Formula & System & Theory & Remark & Donor ionization energy (0/1+) [eV] & E$_c$ − ε(1-/0) [eV] & ε(0/1+) − E$_v$ [eV] & Acceptor ionization energy (1-/0) [eV] \\
\hline
N occupying the oxygen site in a-InGaZnO$_4$ cooled from the melt at 270 K/ps & O site coordinated by one Ga (1.87 Å), two Zn (2.03, 2.05 Å) and one In (2.26 Å) in the pristine host & DD-PBE0 & a learned potential made the glass; not checked against measurements, and a related check on crystals missed; a single hole may be bound too weakly; one site in one model & 1.02 & 2.06 & 2.48 & 1.44 \\